DFT-PBEsol run on Sr2Y2Au2Se3S3 (Pm) (remark: doubtful: the cell and its end members may not have kept one structure) finished: energy of mixing from SrYAuSe3 and SrYAuS3 in the P21/m structure = 31.34 meV/atom
PET-OMAD-S (machine-learned potential) run on SrYAuSe2S (No. 6) (remark: doubtful: the cell and its end members may not have kept one structure) finished: energy of mixing from SrYAuSe3 and SrYAuS3 in the P21/m structure = 18.01 meV/atom